crystal, symmetry, case, theory, remark, result
monoclinic WNb2Si3Ge3, #5, -, AM05, doubtful: it includes the strain energy of another functional's geometry, formation energy referenced to the C222 phases of Nb2WSi6 and Nb2WGe6 24.69 meV atom⁻¹
hexagonal Sn3AgHf5, #193, "Hf_Sn[0], 36-atom cell, from the pure elements", r2SCAN, -, E_form 1.68 eV
Fe2NiP, I-4, "(110) surface, 12.5 Å film", r2SCAN, -, surface energy σ 1.36 J m⁻²
Mg3PtAl3Ge2, P-62m, "(10-10) surface, 11.7 Å film", r2SCAN, -, surface energy σ 0.94 J m⁻²